DFT results

With r²SCAN with half a core hole, we obtain for an O atom (neighbours Ga at 1.83 Å (which has 4 O), In at 2.11 Å (6 O), In at 2.18 Å (6 O), In at 2.27 Å (6 O)) in amorphous InGaZnO4 (defect-free quenched configuration #5, spectral broadening 1 eV, measured ZnO peak used as the energy calibration standard) (remark: such values missed their lab check; a learned potential made the glass) an O K-edge XANES onset energy at σ = 0.25 Mb of 532.42 eV, a centre of gravity of the oxygen K-edge X-ray absorption spectrum over 528–548 eV of 539.06 eV, an energy position of peak 1 of 2 in the O K-edge X-ray absorption near-edge structure of 533.9 eV and a hν at the 2nd of 2 O K-edge absorption maxima of 538.9 eV.